Computed values

crystal & case & theory & remark & average net Bader charge of surface OH3 not coordinated to any cation [e] \\
\hline
a free-standing (100) film of 8 cation layers cut from tetragonal (P42/nmc) HfO2 & indexed on a 3.6 × 3.6 × 5.2 Å cell, with 3 HCl taken up on each face per 37 Å² cell & r2SCAN+rVV10 & not checked against measurements & 0.74 \\